Calculated properties

* MoIrSi [Pnma], neutral Mo-on-Ir antisite, 24-atom cell: HSE12s N(E) within ~0.4 eV of EF 0.458 states/eV per atom
* rhombohedral Mg2Rh3Ge2 [R-3m, #166], neutral germanium-site vacancy (VGe), 28-atom cell: r²SCAN N(E) within ~0.4 eV of EF 0.427 states/eV per atom
* tetragonal La2Pt3InGa4 [P-4m2, #115]: r²SCAN N(E) within ~0.4 eV of EF 0.527 states/eV per atom
* h-ditungsten trinitride, fluorine incorporated on the nitrogen sublattice (FN) (6-fold site), 16.7% F: r2SCAN+rVV10 N(E) within ~0.4 eV of EF 0.450 states/eV per atom
* trigonal BaCaZn2Ge2 [P-3m1, #164], neutral calcium antisite on the barium site (CaBa), 24-atom cell: LDA N(E) within ~0.4 eV of EF 0.258 states/eV per atom
* YPd4Zn8 [C2/m], neutral Zn-on-Pd antisite, 26-atom cell: HSE03 N(E) within ~0.4 eV of EF 0.379 states/eV per atom
* monoclinic Sc5ZrSb6 [C2/m, #12], neutral scandium-site vacancy (VSc) (site 2 of 3), 48-atom cell: r2SCAN+D3(BJ)-ATM N(E) within ~0.4 eV of EF 0.223 states/eV per atom
* monoclinic LuMn4Al8 [C2/m, #12], tin incorporated on the aluminum sublattice (SnAl) (14-fold site), 1 in 16: r²SCAN N(E) within ~0.4 eV of EF 0.555 states/eV per atom
* NbW2 [Fd-3m]: WC N(E) within ~0.4 eV of EF 1.017 states/eV per atom
* Ti4GaAlN2 [P-6m2], neutral O interstitial, 32-atom cell: GGA-PBEsol N(E) within ~0.4 eV of EF 0.417 states/eV per atom
* tetragonal Au5Ag [P4/mmm, #123], neutral silver-site vacancy (VAg), 24-atom cell: MS-B86bl N(E) within ~0.4 eV of EF 0.307 states/eV per atom
* orthorhombic YWC2 [Pnma, #62], silicon incorporated on the carbon sublattice (SiC) (next to 2 W), 1 in 16: HSE N(E) within ~0.4 eV of EF 0.245 states/eV per atom